Compound, Space group, System, Functional, Remark, Formation energy [eV per atom]
Sn5S3SeTe, R3m, -, SevenNet-l3i5 (machine-learned potential), -, -0.38
Ga5Al3As8, R3m, R3m order with 38% unlike pairs, GGA-PBEsol, -, -0.36
HfZrTi2As2, Cmmm, -, AM05, doubtful: it includes the strain energy of another functional's geometry, -1.01
PoSe2, C2/m, -, rVV10, -, -0.06